Task: estimate the rev-vdW-DF2 result for Si-terminated CoSi2(111) slab with adsorbed cyclo[CH(CH2CH3)CH2CH2CH2CH2].
Answer: longest intra-adsorbate C-C bond length 1.55 angstrom

Task: estimate the rev-vdW-DF2 result for Ti(CH3CH(CH2)CH3)Br3 adsorbed on Al-terminated Al3Ti(110).
Answer: longest intra-adsorbate C-C bond length 1.56 angstrom

Q: What does rev-vdW-DF2 give for Mo(CH2CHCH2)Cp(CO)2 adsorbed on Mo(110) precovered with 1.7 CH2CHCH2 per nm² (1.75 nm² cell) (remark: an adsorbed state may be short-lived)?
A: The longest intra-adsorbate C-C bond length is 1.50 angstrom, the intra-adsorbate Mo–H bond length is 2.08 angstrom and the maximum C–O bond distance in the adsorbate is 1.33 angstrom.

Q: What does rev-vdW-DF2 give for Si(CH3)(OC(CF3)(CHC(CF3)(O)))/Cu(111)?
A: The longest intra-adsorbate C-C bond length is 1.53 angstrom and the maximum C–F bond distance in the adsorbate is 1.37 angstrom.